compound  case  method  Bader atomic charge q(N) in the electronic ground state [e]  Bader charge of N with the core hole (hole charge included) [e]
(0001)-oriented β-Si3N4 with surface concentrations of 6.0 × 10¹⁴ NH2/cm² and 6.0 × 10¹⁴ NH/cm²  surface N atom (bonded to 2 H and Si, and to B of the adsorbate; donating an H bond to N; level with the adsorbate-free surface's top heavy atom) beside intact adsorbed BF3, coverage 0.67 × 10¹⁴ cm⁻²  r2SCAN on r2SCAN+rVV10 geometries  -1.70  -1.51